DFT results

Crystal & Case & Functional & Remark & Result \\
\hline
five-coordinate site of α-AlF₃(011̄2) & ligand transfer F* + Al(C2H5)3 → C2H5* + AlF(C2H5)2, which hands C2H5 to a top Al atom (originally bonded to 5 F), 1.92 nm² slab cell & RPBE//r2SCAN+rVV10 & r2SCAN+rVV10 missed its lab check on barriers; a higher saddle may lie on the way; a lower path may exist; a more strongly bound state lies off this path; the product has a lower form & overall barrier including desorption (largest rise from any state to a later one) 1.65 eV \\
unpassivated MgO(100) surface & etch step *Mg + *OH + HCl(g) → *Mg-Cl + H2O(g) (HCl turning OH into H2O; once the site has reacted with 1 HCl), A_cell = 1.41 nm² & HSE06-D3(BJ)//r2SCAN+rVV10 & not checked against measurements; a higher saddle may lie on the way; includes a rearrangement after desorption & overall energy barrier (largest increase from any state to a subsequent one, including desorption) 1.19 eV \\
diffusion of subsurface B toward the Si-terminated PtSi(011) surface & b<a<c, 1.3 B/nm², from the preferred site 2.37–4.73 Å below the surface up to the preferred site no deeper than 2.37 Å & BEEF-vdW on rescaled rev-vdW-DF2 geometries & not checked against measurements; a host atom moved far off its site & energy barrier for the entire pathway, neglecting zero-point vibrational energy 1.04 eV \\
hydroxylated monoclinic HfO₂(1̄11) with 2.3 terminal and 2.3 bridging OH/nm² & reaction O-H* + VOCl3 → O-VOCl2* + HCl (first ligand exchange), in-plane supercell area 1.31 nm² & RPBE//r2SCAN+rVV10 & r2SCAN+rVV10 missed its lab check on barriers; a lower path may exist; the path ends above the lowest product, and the step's own rise may be far lower; the products lie above the transition state; the saddle covers only part of the step; the saddle may be that of another motion & overall energy barrier including desorption (largest rise from any state to a later one) 0.40 eV \\
amorphous InGaZnO₄ with 6.9 OH groups per square nanometer & reaction O-In(acac)2* + H2O → O-In(OH)(acac)* + Hacac (co-reactant's ligand exchange; following O-H* + In(acac)3 → O-In(acac)2* + Hacac; the grafted In is bonded to two O of the surface), in-plane supercell area 1.16 nm² & rev-vdW-DF2//r2SCAN+rVV10 & r2SCAN+rVV10 missed its lab check on barriers; a higher saddle may lie on the way; one patch of a glass that a learned potential made; the path ends above the lowest product, and the step's own rise may be far lower & overall energy barrier including desorption (largest rise from any state to a later one) 1.97 eV \\
N diffusion into the Al-terminated RuAl(100) surface & N_ads → N_sub for the weakest-bound of 4 adatoms per cell (5.6 atoms nm⁻²), minimum-energy sites, subsurface site taken within the first 2.15 Å, coadsorbates staying on the surface & RPBE on rescaled rev-vdW-DF2 geometries & not checked against measurements; the saddle leads to a state with another adatom moved & energy barrier for the entire pathway, neglecting zero-point vibrational energy 1.63 eV \\
outward diffusion of Cl at the Ti(0001) surface & 1.9 Cl atoms/nm², from its most stable site up to 2.15 Å deep to that on the surface & r2SCAN+rVV10 on rescaled rev-vdW-DF2 geometries & not checked against measurements; magnetic, but relaxed without spin & energy barrier for the entire pathway, neglecting zero-point vibrational energy 0.18 eV \\
diffusion of subsurface H toward the Al-terminated NiAl(100) surface & 1.5 H/nm², most stable site at 2.15–4.3 Å depth → most stable site at depth ≤ 2.15 Å & RPBE on rescaled rev-vdW-DF2 geometries & not checked against measurements & energy barrier for the entire pathway, neglecting zero-point vibrational energy 0.41 eV \\
phosphorus ingress at the Al/Sc-terminated (111) face of Al₃Sc & P coverage 1.1 atoms/nm², from the most stable surface site to the most stable subsurface site up to 2.15 Å deep & RPBE on rescaled rev-vdW-DF2 geometries & not checked against measurements; the saddle leads to a state with a displaced host atom & energy barrier for the entire pathway, neglecting zero-point vibrational energy 1.71 eV \\
α-cristobalite SiO2(101) with 4.9 single silanols per nm² & reaction O-H* + Al(NMe2)3 → O-Al(NMe2)2* + HNMe2 (first ligand exchange), 1.63 nm² cell & r2SCAN+rVV10 & this method missed its lab check on barriers; no saddle was found; the barrier from the intact adsorbed state is unknown; the path ends above the lowest product, and the step's own rise may be far lower & overall energy barrier including desorption (largest rise from any state to a subsequent one) 1.90 eV \\
H-saturated Si(100)-2×1 (two H per dimer, one on each Si) & reaction Si-H* + AlH3(NMe3) → Si-AlH2(NMe3)* + H2 (ligand exchange on a hydrogen-ended surface), A_cell = 1.18 nm² & HSE06-D3(BJ)//r2SCAN+rVV10 with a ωB97M-V cluster correction & not checked against measurements; includes a rearrangement after desorption & overall energy barrier including desorption (largest rise from any state to a subsequent one) 1.50 eV \\
Nb(110) + 3.3 F nm⁻² (terrace) & etch step *NbF + *F → NbF2(g) (the Nb is an adatom, and takes F from the terrace), 1.23 nm² slab cell & RPBE//r2SCAN+rVV10 & not checked against measurements; a higher saddle may lie on the way; the open-shell product is less sure & overall barrier including desorption (largest rise from any state to a later one) 3.45 eV \\
outward N migration at ferromagnetic Ni(111) & 2.1 N/nm², most stable site at 2.15–4.3 Å depth → most stable site at depth ≤ 2.15 Å & rev-vdW-DF2 & this method missed its lab check & energy barrier for the entire pathway, neglecting zero-point vibrational energy 1.63 eV; barrier zero-point correction ΔZPE -0.01 eV; frequency prefactor evaluated at 300 °C 7e+12 s⁻¹ \\
hydroxylated hexagonal La₂O₃(0001) surface with 10.0 OH/nm² & reaction O-H* + La(iPrCp)3 → O-La(iPrCp)2* + iPrCpH (first ligand exchange), in-plane supercell area 1.20 nm² & HSE06-D3(BJ)//r2SCAN+rVV10 & r2SCAN+rVV10 missed its lab check on barriers; a higher saddle may lie on the way & overall energy barrier including desorption (largest rise from any state to a later one) 1.33 eV \\
bare (110) facet of GaP & etch step *Ga + *PH2 + HBr(g) → *Ga-Br + PH3(g) (HBr turning PH2 into PH3; once the site has reacted with 2 HBr), 1.25 nm² slab cell & rev-vdW-DF2//r2SCAN+rVV10 & not checked against measurements; a better way to the gas may need less; a higher saddle may lie on the way; the saddle covers only a later part of the step & overall barrier including desorption (largest rise from any state to a later one) 0.88 eV \\
HfF₄(100) surface & ligand transfer F* + Al(CH3)3 → CH3* + AlF(CH3)2, which hands CH3 to a top Hf atom (originally bonded to 6 F; already with 1 CH3 in place of as many F), 1.52 nm² slab cell & HSE06-D3(BJ)//r2SCAN+rVV10 & r2SCAN+rVV10 missed its lab check on barriers; a higher saddle may lie on the way; a lower path may exist; a more strongly bound state lies off this path; the product has a lower form; the saddle may be that of another motion & overall barrier including desorption (largest rise from any state to a later one) 2.03 eV \\
GaF₃ in amorphous form & ligand transfer F* + SiHCl(CH3)2 → Cl* + SiHF(CH3)2, which hands Cl to a top Ga atom (originally bonded to 5 F), 1.39 nm² slab cell & r2SCAN+rVV10 & this method missed its lab check on barriers; a more strongly bound state lies off this path; one site of one small amorphous model & overall barrier including desorption (largest rise from any state to a later one) 0.56 eV \\
β-Ga₂O₃(010), hydroxylated, terminal OH 5.8 nm⁻², bridging OH 5.8 nm⁻² & reaction O-H* + Ta(NMe2)5 → O-Ta(NMe2)4* + HNMe2 (first ligand exchange), in-plane supercell area 1.37 nm² & rev-vdW-DF2//r2SCAN+rVV10 & r2SCAN+rVV10 missed its lab check on barriers; other bonds change too; the path ends above the lowest product, and the step's own rise may be far lower & overall energy barrier including desorption (largest rise from any state to a later one) 0.50 eV \\
fluorinated α-phase Al₂O₃(0001) with 15.3 F per square nanometre & ligand transfer F* + Al(CH3)3 → CH3* + AlF(CH3)2, which hands CH3 to a top Al atom (originally bonded to 3 O and 3 F; already with 1 CH3 in place of as many F), 1.37 nm² slab cell & rev-vdW-DF2//r2SCAN+rVV10 & r2SCAN+rVV10 missed its lab check on barriers; a surface atom is also pulled from its site; other bonds change too; the product has a lower form & overall barrier including desorption (largest rise from any state to a later one) 2.69 eV \\
outward diffusion of H at the stepped Rh(211) surface & the most weakly bound atom of an adsorbed layer of 15.5 H atoms/nm² (11 per cell), with the others left on the surface, from its most stable site up to 2.15 Å deep to that on the surface & r2SCAN+rVV10 on rescaled rev-vdW-DF2 geometries & not checked against measurements; the slab may have a lower magnetic state & energy barrier for the entire pathway, neglecting zero-point vibrational energy 0.13 eV \\
fluorine ingress at the Si/Ti-terminated (0001) face of Ti₅Si₃ & adsorbed fluorine at 4.2 atoms per nm² (2 per cell), only the most loosely bound atom below the surface, moving from its most favorable site at most 2.15 Å deep to the most favorable one between 2.15 and 4.3 Å deep & RPBE on rescaled rev-vdW-DF2 geometries & not checked against measurements; run without spin, though it may be magnetic & energy barrier for the entire pathway, neglecting zero-point vibrational energy 1.40 eV \\
subsurface N migration toward the (101̄0) surface of Ru & 4.3 nitrogen adatoms per square nanometer (3 per cell), all left on the surface but the most weakly bound, which reaches its best buried site no deeper than 2.15 Å from its best site 2.15 to 4.3 Å down & r2SCAN+rVV10 on rescaled rev-vdW-DF2 geometries & not checked against measurements & energy barrier for the entire pathway, neglecting zero-point vibrational energy 1.36 eV \\
near-surface diffusion of atomic H into the Mo(111) slab & adsorbed hydrogen at 9.7 atoms per nm² (5 per cell), only the most loosely bound atom below the surface, moving from its most favorable site at most 2.15 Å deep to the most favorable one between 2.15 and 4.3 Å deep & rev-vdW-DF2 & not checked against measurements & energy barrier for the entire pathway, neglecting zero-point vibrational energy 0.18 eV; barrier zero-point correction ΔZPE -0.04 eV; frequency prefactor evaluated at 300 °C 1.1e+13 s⁻¹ \\
bare ZrN(100) & etch step *Zr + *NH2 + HCl(g) → *Zr-Cl + NH3(g) (HCl turning NH2 into NH3; once the site has reacted with 2 HCl), 1.36 nm² cell & rev-vdW-DF2//r2SCAN+rVV10 & not checked against measurements; a barrierless path may exist; a better way to the gas may need less; a higher saddle may lie on the way; the saddle covers only a later part of the step & overall barrier including desorption (largest rise from any state to a later one) 1.40 eV \\